DFT results

transition-state theory on rev-vdW-DF2//r²SCAN+rVV10 (no better than guessing on published processes) run on clean Ru(0001) compared with amorphous SiO₂ with an OH density of 4.1 nm⁻², initial uptake of bis(ethylcyclopentadienyl)ruthenium after the inhibitor 1,3-dimethylimidazol-2-ylidene (100 Pa; a full layer wherever it stays), precursor pressure of 10 Pa (remark: this method missed its lab check on sticking probabilities; first steps on ideal surfaces, not a film's selectivity; one patch of a glass that a learned potential made; the limits are for a further step that takes 1 s or no time; the slab has a lower form; this approach missed its lab check on selectivity; uptake on Ru(0001) is rough; uptake on SiO2 is rough) finished: minimum log10 ratio of the uptake rate on Ru(0001) to that on SiO₂ at 150 °C = -11.0, upper estimate of log10 of the uptake rate on Ru(0001) relative to SiO₂ at 150 °C = -8.6